formula & symmetry & case & theory & remark & highest-frequency Γ mode without LO–TO splitting [cm^-1] \\
\hline
ScTiInAl & I4/mmm & with the lattice vectors of ZrScInAl & r2SCAN & without LO-TO splitting & 289 \\
Pb$_{2}$BeS$_{3}$ & Immm & - & MACE-MPA-0 (machine-learned potential) & without LO-TO splitting & 279 \\